[r2SCAN] LaPtIn (space group P-62m, No. 189): net magnetic moment = 0.00 μB per atom